Q: What does DFT-PBEsol give for Cd2Sn2NAs3 [C2] (remark: without LO-TO splitting)?
A: The highest optical phonon frequency at Γ is 527 cm^-1.

Task: estimate the DFT-r2SCAN result for MgZn4SSe4 [R3m].
Answer: E_form -0.98 eV/atom